r²SCAN gives KAgN2S6 (R3m, rhombohedral) (remark: doubtful: the cell and its end members may not have kept one structure) an E_mix (ref. KNS3 and AgNS3, both R3m) of 17.24 meV per atom.